DFT results

DFT-PBEsol gives trigonal SiAl₂ (space group P-3m1) (using the GaAl₂ cell parameters) an electronic DOS in a window of about ±0.2 eV centered on the Fermi energy of 0.417 states/eV per atom.
DFT-PBEsol gives rhombohedral LaNi₂Si (space group R-3m) an electronic DOS in a window of about ±0.2 eV centered on the Fermi energy of 0.706 states/eV per atom and an average Fermi velocity of 4.259 10⁵ m/s.
DFT-PBEsol predicts that tetragonal LiFeP (space group P4/nmm) has an electronic DOS in a window of about ±0.2 eV centered on the Fermi energy of 0.518 states/eV per atom.
DFT-PBEsol gives CoPd (space group R-3m) (+0.75% biaxial strain in the (10-10) plane) an electronic DOS in a window of about ±0.2 eV centered on the Fermi energy of 1.109 states/eV per atom, an average Fermi velocity of 3.541 10⁵ m/s, a spin polarisation in the vicinity of the Fermi level of -73.93 %, a maximum atom-resolved spin moment of 1.990 μB, an E(ε) − E(0) of 1.637 meV atom⁻¹ and an avg. in-plane stress (+ = tension) of 2.694 GPa. Experimentally, unstrained CoPd (phase not stated) has an ordered moment of 1.97 μB (for Co, neutron diffraction).
DFT (LDA) gives orthorhombic LiNi₃Cu₃Sn (space group Amm2) ((100) in-plane biaxial strain of -1.6%) an electronic DOS in a window of about ±0.2 eV centered on the Fermi energy of 0.451 states/eV per atom, an E(ε) − E(0) of 5.748 meV atom⁻¹ and an avg. in-plane stress (+ = tension) of -5.265 GPa.
MS2 gives tetragonal RbCo₂As₂ (space group I4/mmm) an electronic DOS in a window of about ±0.2 eV centered on the Fermi energy of 0.338 states/eV per atom.
rSCAN predicts that trigonal TiMoSe₃Te (space group P3m1) (using the WMoSe₃Te cell parameters) has an electronic DOS in a window of about ±0.2 eV centered on the Fermi energy of 0.349 states/eV per atom.
DFT-r2SCAN gives YRu2Ge2 (space group I4/mmm) an electronic DOS in a window of about ±0.2 eV centered on the Fermi energy of 0.466 states/eV per atom.
LAK predicts that C15 MgCu₂ (external pressure of 10 GPa) has an electronic DOS in a window of about ±0.2 eV centered on the Fermi energy of 0.406 states/eV per atom.
DFT (LDA) gives monoclinic TaNbCN (space group Pm) an electronic DOS in a window of about ±0.2 eV centered on the Fermi energy of 0.592 states/eV per atom.
DFT (LDA) predicts that A15 Nb₃Au has an electronic DOS in a window of about ±0.2 eV centered on the Fermi energy of 1.488 states/eV per atom.
DFT-PBEsol predicts that Cu4MgPb (space group P-6m2) (at 10 GPa) has an electronic DOS in a window of about ±0.2 eV centered on the Fermi energy of 0.170 states/eV per atom.
DFT (LDA) predicts that trigonal HfPtSe₃Te (space group P3m1) ((0001) in-plane biaxial strain of +2%) has an electronic DOS in a window of about ±0.2 eV centered on the Fermi energy of 0.216 states/eV per atom.
DFT-r2SCAN gives rhombohedral LiOs₂CuO₆ (space group R32) an electronic DOS in a window of about ±0.2 eV centered on the Fermi energy of 0.669 states/eV per atom.
AM05 gives tetragonal MnFeCo₃Pd₃ (space group P4mm) an electronic DOS in a window of about ±0.2 eV centered on the Fermi energy of 1.012 states/eV per atom, a spin polarisation in the vicinity of the Fermi level of -34.02 % and a maximum atom-resolved spin moment of 3.144 μB.
DFT-PBEsol predicts that monoclinic Ni₃Cu₅ (space group Cm) (remark: doubtful) has an electronic DOS in a window of about ±0.2 eV centered on the Fermi energy of 0.771 states/eV per atom.